Computed values

rev-vdW-DF2 run on Ni3Cl5Br (space group Cm), sheet, 1 layer (remark: doubtful) finished: ionization energy = 6.50 eV
r²SCAN run on hexagonal MoP(11-20) surface (space group P6_3/mmc), 12.9 Å slab finished: DOS within ~0.2 eV of EF = 0.539 states/eV per atom
GGA-PBEsol run on monoclinic Sn3Ca4Sr4Ge (space group Pm) (remark: doubtful: the gap is so narrow that the bands may be inverted) finished: electron band mass = 0.21 mₑ
r2SCAN+SOC run on Nb4CN2 (space group I-4m2), (100) surface, 8.8 Å film (remark: doubtful: it includes the strain energy of another functional's geometry) finished: surface energy γ = 1.72 J m⁻²